r²SCAN predicts that Ca2MnGaS5 [Cmc21] has a magnitude of the Ga quadrupole coupling constant of 17.5 MHz and a highest ν_NQR(Ga) of 9.39 MHz. r2SCAN+rVV10 predicts that KBiGa2I6 [R3] has an average Bader charge of K of 0.84 e, an average Bader charge of Bi of 1.20 e, an average Bader charge of Ga of 0.55 e and an average Bader charge of I of -0.52 e. r²SCAN predicts that CaScPt2Al [I-4m2] has a formation energy per atom of -1.11 eV atom⁻¹. r2SCAN+rVV10 gives Rb5KF5 [C2/m] a net magnetic moment μ of 0.08 Bohr magnetons per atom. r²SCAN gives MnPt6Zn5 [Cmmm] a Pt–Zn nearest-neighbor distance of 2.65 angstrom and a Mn–Pt nearest-neighbor distance of 2.69 angstrom. r²SCAN predicts that ErPa4O10 [I4/m] has a formation energy per atom of -3.93 eV atom⁻¹. r2SCAN+U predicts that MgMn2Fe2(PO4)4 [Pm] has a n(O 2p) per atom summed over filled states of 5.1 and a DOS-weighted average of E − EF over occupied O 2p states of -4.79 eV. r2SCAN+rVV10 predicts that C4H6AgN3 [I-42d] has an electron effective mass in the ab plane of 7.7 m₀ and an electron effective mass along [001] of 1.9 m₀. r2SCAN shifted to the HSE06 gap gives ordered K0.5Na0.5F [R-3m] an energy at which direct absorption first reaches 1 per micrometre of 8.35 eV, a calculated absorption onset relative to the band gap of 0.03 eV, an energy at which direct absorption first reaches 10 per micrometre of 8.92 eV, a direct optical absorption coefficient α at λ = 589 nm of 0.00 per μm and a photovoltaic efficiency limit of a 0.5 μm film from direct optical transitions of 0.0 %. r²SCAN predicts that Ti2Mn2IrPtAl2 [P-4m2] has a max. atomic-sphere spin moment ms of 3.61 μ_B. r²SCAN gives NaZrS2 [R-3m] an average Bader volume per Na atom of 8.8 Å^3, an average Bader volume per Zr atom of 13.4 Å^3 and an average Bader volume per S atom of 28.5 Å^3. r²SCAN predicts that NbMnRuSn [F-43m] has a Drude plasma energy ħΩ_p of 2.40 eV, an RMS Fermi velocity of 2.62 ×10⁵ m/s and a ρ·λ of 23.9 ×10⁻¹⁶ Ω m².